reaction Rh(C2H4)2(Cp)* → Rh(cyclo[CCHCHCHCH])(C2H4)2* + H* on Rh(211) precovered with 11.2 H per nm², 1.78 nm² cell
functional: harmonic transition-state theory on r2SCAN+rVV10//rev-vdW-DF2
remark: the same calculation in rev-vdW-DF2 missed its lab check on clean surfaces' barriers; an adsorbate's ring lies on the surface, and has nearly left its metal; an adsorbed state may be short-lived; the slab's lower magnetic state isn't used; may be too fast, as any rise to the separated fragments isn't counted
log10 of the forward rate constant in s⁻¹ (200 °C): 6.3
log10 of the forward rate constant in s⁻¹ (300 °C): 7.5
log10 of the forward rate constant in s⁻¹ (400 °C): 8.3

N2H4(ad) → 2 NH2(ad) on Ru(10-15) (C2H5 precoverage: 5.9 nm⁻²), 1.35 nm² cell
functional: rev-vdW-DF2
remark: the layer has a lower arrangement that the search missed; the layer rearranges into a higher form than its reference, and a lower one may exist; the search may have missed a lower arrangement of the layer
N-N distance in the transition state (breaking bond): 1.94 Å
magnitude of the transition state's imaginary frequency (rigid slab): 346 cm-1
net Bader charge on the adsorbate in the transition state: -0.19 e
zero-point correction to the forward barrier: -0.08 eV

Al(CH3)3I(ads) → Al(CH3)2I(ads) + CH3(ads) on Al/Cu-terminated θ CuAl2(101)
functional: harmonic transition-state theory on r2SCAN+rVV10//rev-vdW-DF2
remark: the same calculation in rev-vdW-DF2 missed its lab check on barriers
log10 of the forward rate constant in s⁻¹ (200 °C): 2.8
log10 of the forward rate constant in s⁻¹ (300 °C): 4.5
log10 of the forward rate constant in s⁻¹ (400 °C): 5.7

gallium arsenide (F-43m), Ga_As at the Ga-core Lomer edge dislocation, Burgers vector 1/2⟨110⟩, line along ⟨110⟩, glide plane (001), core structure: 5/7 ring, one defect per 16.0 Å of line
functional: DFT-r2SCAN
remark: this method missed its lab check in Si; may be much too strong, as the cell's other dislocations add to the shear; the clean dislocation would itself be charged; the crystal between the cell's cores is strongly sheared
binding energy to the dislocation (positive if they attract, Fermi level 47% of the way up the gap, charge 0 at the core and -1 in the bulk): 0.71 eV

rhombohedral lanthanum aluminate, Li hopping between interstitial positions, path: the lowest for long-range travel, charge +1
functional: DFT-r2SCAN
remark: rough, as the host's stress is far from linear; depends on the cell's size; it may have changed its form; not checked against measurements
migration barrier at +1% strain under uniaxial stress along [100] in the most favourable orientation: 0.536 eV

(101)-oriented alpha-cristobalite SiO2 with a silanol number of 4.9 OH/nm2 (all single silanols), reaction O-Ta(NMe2)4* → O-TaH(NMe2)3* + MeN=CH2 (β-hydride elimination; following O-H* + Ta(NMe2)5 → O-Ta(NMe2)4* + HNMe2; the grafted Ta is bonded to one O of the surface), 1.63 nm² cell
functional: HSE06-D3(BJ)//r2SCAN+rVV10 with a ωB97M-V cluster correction
remark: not checked against measurements; a lower path may exist; the saddle may be that of another motion
activation barrier: 1.76 eV
reverse barrier (from the adsorbed products): 0.15 eV
overall barrier (largest rise from any state to a later one, desorption included): 2.13 eV

wurtzite aluminum nitride, Ti-Sc pair (Ti_Al–Sc_Al), charge 0, spin 1/2, about Cs symmetry, nucleus: Al with 4 N at 1.87 to 1.89 Å, 3.23 Å from the atom with the most spin, mean of 2 alike
functional: r2SCAN on HSE06 geometries
quadrupole coupling eQVzz/h of ²⁷Al: -2.13 MHz
net spin on the atom (in its Voronoi cell): 0.004 electrons

C (Fd-3m), Pd on C's site, charge +2, atom: C with 3 C at 1.50 Å and 1 Pd at 1.85 Å, 1.9 Å from the defect
functional: r2SCAN ΔSCF
remark: such values missed their lab check; one k-point can split like atoms by about 0.3 eV
core-level C 1s binding-energy shift (relative to the perfect crystal): 1.49 eV
initial-state part of the C 1s shift (relative to the perfect crystal): 2.14 eV
final-state (screening) part of the C 1s shift (relative to the perfect crystal): -0.65 eV